YHfNi in P4/nmm was studied in PBEsol+DMFT, where its largest persistent d-electron local moment in the paramagnet equals 0.033 μB, its maximum equal-time d-shell moment equals 1.048 μB and its quasiparticle mass renormalization equals 1.038.